Computed values

The etch step H(g) → H (on the site's own Si), with the surface's Si-Si parted (the first reaction of H• near the Si-Si back bond of (*Si)(*SiF)SiF2; once the site has reacted with 1 F2) on fluorine-terminated silicon (110) with one Si-F bond per top-layer atom (1.25 nm² supercell) was studied in r2SCAN+rVV10, where its zero-point correction to the reaction energy (from the separated reactants to the product) equals 0.22 eV.

Within r2SCAN+rVV10, the reaction Cl* + H* → HCl(g) (recombinative desorption) at two top atoms that face each other across a trough (Al-Cl and Sb-H) on otherwise clean AlSb(110) surface (surface cell area 1.61 nm²) is found to have a zero-point correction to the reaction energy (to the separated products) of -0.03 eV.

Within r2SCAN+rVV10, the etch step *Al + *OH + HCl(g) → *Al-Cl + H2O(g) (HCl turning OH into H2O) on Al$_2$O$_3$(0001) (α phase) with a hydroxylated surface of 5.1 terminal and 5.1 bridging OH per square nanometre (1.37 nm² supercell) is found to have a zero-point correction to the reaction energy (from the separated reactants to the separated products) of 0.06 eV.

Within r2SCAN+rVV10, the reaction Zn-O + HBr → Zn-Br + H-O of one molecule with one Zn-O bond in amorphous InGaZnO4 (at one 1.97 Å bond picked for a low product, with the attacked Zn bonded to 4 O, and the leaving O to 2 Zn and 2 In at angles of 84°, 113° and 166° to the bond) (remark: a learned potential made the glass; other bonds change too; the molecule falls apart with no barrier; the attacked bond doesn't fully break) is found to have a zero-point correction to the reaction energy (from the free gas and the empty glass) of 0.18 eV.

Within r2SCAN+rVV10, the reaction Mg(C5H5)2(g) → MgC5H5* + C5H5* (dissociative adsorption; MgC5H5 goes to the N atom and C5H5 to the Ga atom) at two top atoms that face each other across a trough (bare Ga and bare N) on clean (10$\bar{1}$0)-oriented GaN surface (surface cell area 1.32 nm²) is found to have a zero-point correction to the reaction energy (from the separated reactants to the product) of -0.01 eV.

The etch step *TiCl + HCl(g) → *TiCl-Cl + H (on 1 O) (HCl splitting its H-Cl bond; once the site has reacted with 1 HCl) on bare rutile TiO2(110) (1.15 nm² cell) was studied in r2SCAN+rVV10 (remark: other bonds change too; sensitive to the slab's thickness), where its zero-point correction to the reaction energy (from the separated reactants to the product) equals 0.14 eV.

Within r2SCAN+rVV10, the reaction Hf-O + HBr → Hf-Br + H-O of one molecule with one Hf-O bond in non-crystalline HfSiO$_4$ (one site selected for low TS energy, d(Hf–O) = 1.99 Å, ∠Hf–O–Si = 109°, attacked Hf with 5 O neighbors, leaving O with 1 Si and 1 Hf) (remark: a learned potential made the glass; other bonds change too; the attacked bond doesn't fully break) is found to have a zero-point correction to the reaction energy (from the free gas and the empty glass) of 0.15 eV.

Within r2SCAN+rVV10, the reaction Al(CH3)2* → AlCH3* + CH3* (decomposition of an adsorbed fragment; the group's CH3 moves to a surface In atom that is bonded to its site, and its Al atom bonds to a surface P atom that is two bonds from its site) at two bonded surface atoms (In-CH3 and P-Al(CH3)2) on otherwise clean InP(110) surface (surface cell area 1.47 nm²) (remark: the initial surface has a lower form; the surface rearranged as it relaxed) is found to have a zero-point correction to the reaction energy of 0.00 eV.

Within r2SCAN+rVV10, the reaction O2 → O* + O* (dissociative adsorption) on bare Ta(110) surface (surface cell area 1.23 nm²) is found to have a zero-point correction to the reaction energy (from the separated reactants to the product) of 0.06 eV.

The reaction Zn-O + HCl → Zn-Cl + H-O of one molecule with one Zn-O bond in amorphous Zn2SiO4 (at one 1.92 Å bond picked for a low transition state and for a low product, with the attacked Zn bonded to 4 O, and the leaving O to 1 Si and 2 Zn at angles of 94° and 153° to the bond) was studied in r2SCAN+rVV10 (remark: a learned potential made the glass; other bonds change too; the molecule splits at another bond first; the attacked bond doesn't fully break; counted from a lower form of the glass), where its zero-point correction to the reaction energy (from the free gas and the empty glass) equals 0.16 eV.

The etch step *NH + HCl(g) → Cl (held as an anion, near the surface but with no covalent bond to it) + *NH-H (HCl splitting its H-Cl bond) on AlN(10-10), with one OH on each top Al and one H on each top N (0.93 nm² cell) was studied in r2SCAN+rVV10 (remark: other bonds change too; the surface is metastable, as it has a lower form), where its zero-point correction to the reaction energy (from the separated reactants to the product) equals 0.11 eV.

The reaction Si-N + H2S → Si-SH + H-N of one molecule with one Si-N bond in H-containing amorphous SiOCN (11 at.% H, simulated as Si$_{40}$O$_{40}$N$_{18}$C$_{10}$H$_{14}$) (at one 1.74 Å bond picked for a low transition state, with the attacked Si bonded to 1 O, 1 N and 2 C, and the leaving N to 1 H and 2 Si at angles of 113° and 121° to the bond) was studied in r2SCAN+rVV10 (remark: the glass is a bond-switching model; the attacked bond doesn't fully break), where its zero-point correction to the reaction energy (from the free gas and the empty glass) equals 0.17 eV.

Within r2SCAN+rVV10, the reaction BCl3(g) → BCl2* + Cl* (dissociative adsorption; BCl2 goes to the Ge atom and Cl to the Sn atom) at neighbouring atoms of two dimers in one row (bare Ge and bare Sn) on hydrogen-passivated (2×1) reconstruction of the germanium (001) surface, outside the reaction site (surface cell area 2.56 nm²) is found to have a zero-point correction to the reaction energy (from the separated reactants to the product) of 0.02 eV.

Within r2SCAN+rVV10, the reaction O-Zr(NEtMe)3* + OH → O-Zr(NEtMe)2(OH)* + NEtMe (ligand's substitution by a radical; following O-H* + Zr(NEtMe)4 → O-Zr(NEtMe)3* + HNEtMe; the grafted Zr is bonded to two O of the surface) on hydroxylated monoclinic ZrO2(-111), with 4.5 bridging OH per nm² (1.33 nm² cell) is found to have a zero-point correction to the reaction energy (from the separated reactants to the separated products) of 0.00 eV.

Within r2SCAN+rVV10, the etch step H(g) → H (on its neighbour Ge), with the surface's Ge-Ge parted (the first reaction of H• near the Ge-Ge chain bond of (*Ge)(*GeF)2GeF) on Ge(110), with one F on each top Ge atom (1.36 nm² cell) is found to have a zero-point correction to the reaction energy (from the separated reactants to the product) of 0.19 eV.

Within r2SCAN+rVV10, the reaction Al-O + HBr → Al-Br + H-O of one molecule with one Al-O bond in non-crystalline Al$_2$SiO$_5$ (a single typical 1.91 Å bond between the attacked Al (bound to 6 O) and the leaving O (bound to 3 Al, angles to the bond 95° and 164°)) (remark: a learned potential made the glass; other bonds change too; the molecule falls apart with no barrier) is found to have a zero-point correction to the reaction energy (from the free gas and the empty glass) of 0.19 eV.